Calculated properties

crystal & space group & case & method & surface energy [J/m2] \\
\hline
tetragonal Co$_4$Ni & #87 & (110)-oriented surface, thickness t = 3.9 Å & PET-OMat-S (machine-learned potential) & 2.68 \\